DFT-r2SCAN gives orthorhombic ZnInAl4As5Te (Pmn21) a density of 4.45 g/cm³, an energy above competing phases of 17 meV/atom and a cohesive energy of 3.46 eV/atom.

DFT-r2SCAN gives trigonal Zr3CN2 (P-3m1) a density of 7.00 g/cm³, an energy above competing phases of 10 meV/atom and a states at Fermi level of 0.30 per eV per atom.